With rev-vdW-DF2, we obtain for the AbC BcA-stacked HfSSe/HfSe2 heterobilayer with HfSSe on top, ordered Se-Hf-S from the bottom (stacking sequence read from the bottom up, capital letters denote anions, lattice-matched by strain) (remark: not checked against measurements; sensitive to the choice of valence shells) a total energy relative to the AbC AbC-stacked bilayer of 31.24 meV per unit cell and a van der Waals gap (distance between facing atomic planes) of 3.193 angstrom.